Calculated properties

Formula; Symmetry; System; Functional; Remark; Result; observed
Zr3N4; R-3m; (0001) in-plane biaxial strain of +1.6%; evGW0@r2SCAN; -; calculated minimum vertical band gap 1.562 eV; unstrained Zr3N4 (cubic (c-Zr3N4), I-43d): band gap 1.6 eV
CdLiPTe4; I-4; uniaxial strain ∥ [110]: -2.4%; LDA; -; calculated band gap 0.31 eV; -
Ru; R-3m; -; PET-OMat-S (machine-learned potential); -; softest optical mode frequency at q = 0 (negative if unstable) 129.8 cm⁻¹; -
paramontroseite VO2; Pnma; -; PBEsol; -; softest optical mode frequency at q = 0 (negative if unstable) 55.34 cm⁻¹; -
Al4PAs3; Amm2; -; PBEsol; without LO-TO splitting; ω_max(Γ) 400 cm⁻¹; -
AgKB2O4; Cm; -; evGW0@r2SCAN; -; calculated band gap 6.10 eV; -
VMg3O4; P2/c; -3.6% biaxial (100) strain at constant perpendicular cell length; HSE06; -; net magnetic moment μ 0.00 μB/atom; -
Sc2InAlN4; P3m1; -; PBEsol; -; formation energy from the elements -1.21 eV/atom; -
In2SrSe4; I422; -; BEEF-vdW; -; formation energy from the elements -0.98 eV/atom; -
TiSSe; P-3m1; -; HSE06+D3(BJ); -; volume 19.1 A^3/atom; -
BaPd2Al; P63/mmc; -; HSE06; -; density of states within about 0.2 eV of the Fermi energy 0.329 states/eV per atom; -
Al2B3N5; I-4m2; -2% biaxial strain in the (100) plane; PET-MAD-S 1.6 (machine-learned potential); -; "E(ε) − E(0) 14.82 meV atom⁻¹; average in-plane normal stress (+ tensile, − compressive) -16.24 GPa"; -
ZrLaSbO6; P312; -; r2SCAN+D3(BJ)-ATM; -; CBM effective mass 0.59 m0; -
AuTi5; Cmmm; -; HSE06; -; softest optical mode frequency at q = 0 (negative if unstable) 101.5 cm⁻¹; -
BaRaSe2; R-3m; -; optB88-vdW; -; CBM effective mass 0.43 m0; -
AlPt2Fe2; C2/m; -; EAM (force field); without LO-TO splitting; ω_max(Γ) 300 cm⁻¹; -